compound & system & functional & remark & result \\
\hline
α-cristobalite SiO$_2$(101) surface with 4.9 single silanol groups per nm² & Si atom (in C5H13O2Si; bonded to 2 O and C, and to O of the surface) of the adsorbed product of the step O-H* + Si(nPr)(OMe)3 → O-Si(nPr)(OMe)2* + MeOH, adsorbed at an areal density of 0.61/nm² & HSE06 ΔSCF on r²SCAN+rVV10 geometries & its lab check passed, but had no case like this; the product may have lower forms & Si 2p3/2 core ionization energy (relative to the vacuum level of the surface with no adsorbate, calibrated using one experimental peak) 107.99 eV; Si 2p3/2 core-level shift with respect to the substrate line -0.70 eV \\
F-terminated Si(100)-(2×1) (one F per dimer atom) & surface Si atom (bonded to 2 F and 2 Si; 1.5 Å below the adsorbate-free surface's top heavy atom) beside reacted GaMe3 (split into C2H6Ga (on Si) and CH3 (on Si)), adsorbed at an areal density of 0.85/nm² & HSE06 ΔSCF on r²SCAN+rVV10 geometries & its lab check passed, but had no case like this; other products may be lower & Si 2p3/2 core ionization energy (relative to the vacuum level of the surface with no adsorbate, calibrated using one experimental peak) 108.27 eV; Si 2p3/2 core-level shift with respect to the substrate line 2.55 eV \\
bare, unpassivated (001) surface of the C54 polymorph of TiSi$_2$ & surface Si atom (bonded to 2 Si and 2 Ti, and to O of the adsorbate; 0.1 Å below the adsorbate-free surface's top heavy atom) beside reacted O2 (split into 2 × O (on Si and Ti)), adsorbed at an areal density of 0.64/nm² & PBEsol ΔSCF on r²SCAN+rVV10 geometries & its lab check passed, but had no case like this; the thin slab distorts; the surface is metastable, as it has a lower form; other products may be lower & Fermi-referenced Si 2p3/2 XPS binding energy calibrated to a single measured peak 99.93 eV; Si 2p3/2 core-level shift with respect to the substrate line 0.78 eV \\
bare (010) surface of NiSi (space group Pnma, b < a and b < c) & Si atom (bonded to 3 Cl and Si; one of 2 alike) of intact adsorbed Si2Cl6, adsorbed at an areal density of 0.89/nm² & RPBE ΔSCF on r²SCAN+rVV10 geometries & its lab check passed, but had no case like this; the thin slab distorts; the surface is metastable, as it has a lower form; at best metastable, as a reacted form is lower & Fermi-referenced Si 2p3/2 XPS binding energy calibrated to a single measured peak 102.90 eV; Si 2p3/2 core-level shift with respect to the substrate line 3.22 eV \\
(2×1)-reconstructed Si$_{0.5}$Ge$_{0.5}$(100) with each dimer atom capped by a single H & surface Si atom (bonded to H, Si and Ge, and to Br of the adsorbate; level with the adsorbate-free surface's top heavy atom) beside reacted Br2 (split into Br (on Ge) and Br (on Si)), adsorbed at an areal density of 0.82/nm² & r²SCAN ΔSCF on r²SCAN+rVV10 geometries & its lab check passed, but had no case like this; one random arrangement of the alloy; other products may be lower & Si 2p3/2 core ionization energy (relative to the vacuum level of the surface with no adsorbate, calibrated using one experimental peak) 104.89 eV; Si 2p3/2 core-level shift with respect to the substrate line 0.94 eV; initial-state contribution to the Si 2p3/2 core-level shift relative to the substrate peak 0.56 eV; final-state component of the Si 2p3/2 CLS (referenced to the substrate line) 0.38 eV \\
clean CoSi$_2$(111) surface with Si–Co–Si trilayer termination & surface Si atom (bonded to H, 3 Co and 2 Si, and to Al of the adsorbate; level with the adsorbate-free surface's top heavy atom) beside reacted AlH3(NMe3) (split into C3H11AlN (on Co and Si) and H (on Co)), adsorbed at an areal density of 0.91/nm² & r²SCAN ΔSCF on r²SCAN+rVV10 geometries & its lab check passed, but had no case like this; other products may be lower & Fermi-referenced Si 2p3/2 XPS binding energy calibrated to a single measured peak 99.35 eV; Si 2p3/2 core-level shift with respect to the substrate line -0.04 eV; initial-state contribution to the Si 2p3/2 core-level shift relative to the substrate peak -0.09 eV; final-state component of the Si 2p3/2 CLS (referenced to the substrate line) 0.05 eV \\
bare (0001)-oriented β-Si$_3$N$_4$ surface & surface Si atom (bonded to 3 N, and to C of the adsorbate; 0.2 Å below the adsorbate-free surface's top heavy atom) beside intact adsorbed RuCp2, adsorbed at an areal density of 0.67/nm² & r²SCAN ΔSCF on r²SCAN+rVV10 geometries & its lab check passed, but had no case like this; the surface is metastable, as it has a lower form; partly dissociated, with a bond stretched by over 18% & Si 2p3/2 core ionization energy (relative to the vacuum level of the surface with no adsorbate, calibrated using one experimental peak) 106.59 eV; Si 2p3/2 core-level shift with respect to the substrate line -0.22 eV; initial-state contribution to the Si 2p3/2 core-level shift relative to the substrate peak -0.03 eV; final-state component of the Si 2p3/2 CLS (referenced to the substrate line) -0.19 eV \\